DFT results

Formula  Symmetry  Method  Remark  Incompressibility [GPa]
tetragonal GaAlPSb  P-4m2  PET-MAD-S 1.6+D3(BJ) (machine-learned potential)  -  65
cubic NiAu2Zn  Fm-3m  HISS  -  155
tetragonal Mn3MoRu2  P4/mmm  PBEsol  doubtful  237
tetragonal NaCa2AsO  P4/mmm  SOGGA  -  63
monoclinic BeZn3Hg2S5Se  Cm  PBEsol  -  69
tetragonal ZrRuIrSi2  I-4m2  PBEsol  -  215
orthorhombic Ag2GeSSe2  Imm2  PBEsol  -  55
tetragonal TiCu2Sn  I4/mmm  PBEsol  -  123
cubic MgGa2  Fd-3m  PBEsol  -  55
tetragonal B7N4P3  I-4m2  PET-OMAD-S (machine-learned potential)  -  250
CaYIr4  F-43m  PET-MAD-S 1.6 (machine-learned potential)  -  180
tetragonal TaRh  P4/mmm  PBEsol  -  261
trigonal CoAgSn2  P-3m1  PBEsol  -  101
orthorhombic YZn2AlSi  Imm2  HSE06  -  87
Fe4AlGa3Ge4  I4mm  HSE06  -  150
tetragonal Sc3PdGa2  P4/mmm  PET-OMat-S (machine-learned potential)  -  85